First-principles data

Calculations on monoclinic HfMoO5 (Pm, No. 6) ([100] axis strained uniaxially by -3%) with PBE0@PBE yield a calculated band-gap energy of 2.6 eV.

Calculations on cubic HAlO2 (Pa-3, No. 205) ([001] axis strained uniaxially by +0.8%) with SCAN yield a calculated band-gap energy of 6.4 eV.

Calculations on monoclinic In3Ga2AlAs6 (Cm, No. 8) with rVV10 yield a calculated band-gap energy of 0.0 eV.

Calculations on orthorhombic HfTiZr2O8 (Immm, No. 71) (in the HfTiGe2O8 lattice) with B3LYP yield a calculated band-gap energy of 4.8 eV.

Calculations on thortveitite-type indium disilicate (P = 12 GPa) with HSE06@PBE yield a calculated band-gap energy of 5.1 eV.

With TPSS, we obtain for wurtzite boron nitride (biaxially strained by +2% in the (11-20) plane) a calculated band-gap energy of 5.2 eV. Experiment gives unstrained BN (phase not stated) a band gap of 6.4 eV (300 K, indirect).

Calculations on tetragonal PbSnF2Cl2 (P4mm, No. 99) with HSE06@PBE yield a calculated band-gap energy of 3.5 eV.

With r²SCAN, we obtain for tetragonal Ti2HgO2 (P4mm, No. 99) (remark: doubtful: it relaxed to a cell whose proportions differ from the given one's by over 8%) a calculated band-gap energy of 0.0 eV.